SnPtS4 (C2/m, #12), 2D sheet, 1-layer by r2SCAN => ionization potential 6.4 eV